DFT results

Sr2YAu2 in P4/mbm; r2SCAN meta-GGA; spectral width of the hyperbolic regime: 0.00 eV; ⟨ε2^inter⟩ (800–2500 nm): 37
Li₈CdGa₂ in R-3m, no. 166; r2SCAN meta-GGA; spectral width of the hyperbolic regime: 0.00 eV; ⟨ε2^inter⟩ (800–2500 nm): 29